PBEsol+SOC gives Zr₃NbAl₂C₂ [P3̄m1, #164] (P-3m1 order with 17% unlike pairs) a density of states within about 0.4 eV of the Fermi energy of 0.409 states/eV per atom. GAM predicts that Zr₂TiCo₃Cu₆ [Fmmm, #69] (+1.6% biaxial strain in the (001) plane, other dimensions held) has a density of states within about 0.4 eV of the Fermi energy of 0.395 states/eV per atom. mBEEF gives W₂TiMoTe₈ [P3m1, #156] (-0.8% uniaxial strain along [1-100]) a density of states within about 0.4 eV of the Fermi energy of 0.269 states/eV per atom. DFT (LDA) predicts that VF₃ [Pm3̄m, #221] (spins parallel) has a density of states within about 0.4 eV of the Fermi energy of 0.596 states/eV per atom, a DOS spin polarization near EF of 98.83 % and a maximum site-projected spin moment of 1.486 Bohr magnetons. rev-vdW-DF2 predicts that Ba₆Zn₂HgIn₃ [Immm, #71] (+6.75% shear strain between [010] and [100]) has a density of states within about 0.4 eV of the Fermi energy of 0.764 states/eV per atom. DFT-r2SCAN predicts that NbAl₂Co [I4/mmm, #139] (spins alternating (110) planes) has a density of states within about 0.4 eV of the Fermi energy of 0.717 states/eV per atom and a maximum site-projected spin moment of 1.781 Bohr magnetons. DFT-PBEsol predicts that AgFe₂GaTe₄ [Fmm2, #42] (remark: not the ground state) has a density of states within about 0.4 eV of the Fermi energy of 0.977 states/eV per atom, a DOS spin polarization near EF of -54.69 % and a maximum site-projected spin moment of 2.934 Bohr magnetons. DFT-r2SCAN predicts that MoCu₃S₄ [P4̄2m, #111] has a density of states within about 0.4 eV of the Fermi energy of 0.395 states/eV per atom and an energy relative to the P4̄3m ordering of 57.03 meV atom⁻¹. DFT (LDA) predicts that CrRh2 [Pnma] has a density of states within about 0.4 eV of the Fermi energy of 0.921 states/eV per atom. DFT-HSE06 predicts that MnRu₄Ge₃ [I4/mmm, #139] has a density of states within about 0.4 eV of the Fermi energy of 0.309 states/eV per atom and a maximum site-projected spin moment of 4.091 Bohr magnetons. DFT (LDA) predicts that HfScZn4 [P63mc] has a density of states within about 0.4 eV of the Fermi energy of 0.915 states/eV per atom. BEEF-vdW gives ScB12 [Fm-3m] (at 4.5 GPa) a density of states within about 0.4 eV of the Fermi energy of 0.080 states/eV per atom. r²SCAN+rVV10 predicts that CuSn₃O₄ [P4mm, #99] (+2% biaxial strain in the (001) plane) has a density of states within about 0.4 eV of the Fermi energy of 0.229 states/eV per atom, a strain energy Es of 8.209 meV atom⁻¹ and an avg. in-plane stress (+ = tension) of 4.034 GPa. DFT-PBEsol gives Mo4CrSi3 [I4/mcm] (-0.5% biaxial strain in the (100) plane) a density of states within about 0.4 eV of the Fermi energy of 0.689 states/eV per atom, a strain energy Es of 0.999 meV atom⁻¹ and an avg. in-plane stress (+ = tension) of -2.352 GPa. DFT-PBEsol gives Li2Ti3VO8 [P4332] (remark: not the ground state) a density of states within about 0.4 eV of the Fermi energy of 0.302 states/eV per atom, a DOS spin polarization near EF of 40.22 %, a Hill-averaged shear modulus GH of 68.49 GPa, a Hill-averaged Young's modulus of 175.5 GPa, an elastic constant C11 of 202.1 GPa and an elastic constant C12 of 99.70 GPa. r²SCAN+SOC gives Y₃Cu₄Ge₄ [Immm, #71] (+3% uniaxial strain along [001]) (remark: doubtful: the average over energy may be far from the value at the Fermi level itself, and can even change the other way) a density of states within about 0.4 eV of the Fermi energy of 0.208 states/eV per atom. DFT-PBEsol gives Ba₄BiO₆ [R3̄c, #167] a density of states within about 0.4 eV of the Fermi energy of 0.235 states/eV per atom, a Hill-averaged shear modulus GH of 33.44 GPa, a Hill-averaged Young's modulus of 87.71 GPa, an elastic constant C11 of 109.0 GPa, an elastic constant C12 of 55.52 GPa and an elastic constant C13 of 51.74 GPa. optPBE-vdW predicts that Ag₃Cu₃Pt [Cmcm, #63] has a density of states within about 0.4 eV of the Fermi energy of 0.307 states/eV per atom. DFT-PBEsol gives PuB₁₂ [Fm3̄m, #225] (+3% uniaxial strain along [001]) a density of states within about 0.4 eV of the Fermi energy of 0.269 states/eV per atom, a DOS spin polarization near EF of 34.32 %, a maximum site-projected spin moment of 4.025 Bohr magnetons, a strain energy Es of 9.205 meV atom⁻¹ and a uniaxial tensile stress (negative in compression) of 12.24 GPa. DFT-HSE06 gives SnTa₃Se₆Te₂ [P3m1, #156] (at 4.5 GPa) a density of states within about 0.4 eV of the Fermi energy of 0.418 states/eV per atom. DFT-r2SCAN predicts that Pt₉LiAg₂ [P3̄m1, #164] (+1.6% biaxial strain in the (0001) plane, other dimensions held) has a density of states within about 0.4 eV of the Fermi energy of 0.769 states/eV per atom, a strain energy Es of 10.88 meV atom⁻¹ and an avg. in-plane stress (+ = tension) of 6.987 GPa. DFT-PBEsol gives MgHfRh4Zn2 [P4/mmm] (P4/mmm order with 67% unlike pairs) a density of states within about 0.4 eV of the Fermi energy of 0.388 states/eV per atom and a total energy with respect to the P4/mmm configuration with 100% unlike-atom pairs of -0.695 meV atom⁻¹. r²SCAN+SOC predicts that Ba₆MgZn₂In₃ [Immm, #71] has a density of states within about 0.4 eV of the Fermi energy of 0.743 states/eV per atom. DFT-HSE06 gives Ca₂LaYAl₄Si₄ [C2/m, #12] a density of states within about 0.4 eV of the Fermi energy of 0.329 states/eV per atom. DFT (LDA) predicts that Sn₂Ge₁₁Si [R3m, #160] (remark: doubtful) has a density of states within about 0.4 eV of the Fermi energy of 0.124 states/eV per atom. HISS predicts that Mo4VSTe9 [Cm] has a density of states within about 0.4 eV of the Fermi energy of 0.188 states/eV per atom. DFT-r2SCAN gives Pd₆AgAuZn₄ [I4/mmm, #139] a density of states within about 0.4 eV of the Fermi energy of 0.229 states/eV per atom. DFT-r2SCAN gives Pt₃AuSn₈ [R3̄, #148] (at 1.5 GPa) a density of states within about 0.4 eV of the Fermi energy of 0.468 states/eV per atom. DFT-r2SCAN predicts that WPtNi₄Si₆ [P4mm, #99] has a density of states within about 0.4 eV of the Fermi energy of 0.303 states/eV per atom. DFT-HSE06 gives Mg₄Ta₂Pd₃Ir₃ [P4/mmm, #123] a density of states within about 0.4 eV of the Fermi energy of 0.441 states/eV per atom. DFT-PBEsol gives In₅Al₂N₃Sb₄ [R3m, #160] (remark: doubtful) a density of states within about 0.4 eV of the Fermi energy of 0.176 states/eV per atom. DFT-HSE06 predicts that Cu₂SnTe₃ [Cm, #8] (Cm order) has a density of states within about 0.4 eV of the Fermi energy of 0.235 states/eV per atom.